Computed values

With PBEsol, we obtain for ZrTiNb4Cd2 (Pmmm) (m/n superlattice, m = 2, n = 2) a computed band gap of 0.00 eV.

Calculations on Ir2Pb3 (P-3m1) with LAK yield a computed band gap of 0.00 eV.

With r2SCAN, we obtain for Al2Ga2Se3STe2 (Pm) (m/n superlattice, m = 2, n = 2) a computed band gap of 2.33 eV.

With BEEF-vdW, we obtain for Ta6AgAu (P4/mmm) (m/n superlattice, m = 1, n = 1) a computed band gap of 0.00 eV.

With r2SCAN-L, we obtain for Au2NiRhO4 (R-3m) (m/n superlattice, m = 1, n = 1) a computed band gap of 0.00 eV.

With PBEsol, we obtain for TaNbGaC (Pc) (m/n superlattice, m = 2, n = 2) a computed band gap of 0.00 eV.

Calculations on KNaNb2O6 (P4/mmm) (1 + 1 superlattice) with DD-r2SCANH yield a computed band gap of 3.23 eV.

Calculations on TiNbPt2Si2 (P2_1/c) (m/n superlattice, m = 2, n = 2) with PBEsol+DMFT yield a computed band gap of 0.00 eV.

Calculations on CdTiAl2 (P4/mmm) with rev-vdW-DF2 yield a computed band gap of 0.00 eV.

With PBEsol+DMFT, we obtain for NbMoIr2Co4 (Pm) (m/n superlattice, m = 1, n = 1) a computed band gap of 0.00 eV.

Calculations on CdTi2Si (R-3m) with LDA yield a computed band gap of 0.00 eV.

Calculations on TaTi (Pm-3m) (m/n superlattice, m = 1, n = 1) with N12-SX yield a computed band gap of 0.00 eV.